* rock-salt titanium(III) nitride (space group Fm-3m): DFT-r2SCAN density of states N(E) averaged over approximately EF ± 0.4 eV 0.418 states/eV per atom
* cubic cadmium(II) selenide (space group F-43m), V_Se× center, 32-atom simulation cell: PBE+D4 calculated width of the largest electronic gap close to EF 1.028 eV, calculated HOMO-LUMO gap 1.028 eV; vs measured: undoped CdSe (sphalerite, F-43m): band gap = 1.7 eV (300 K, direct)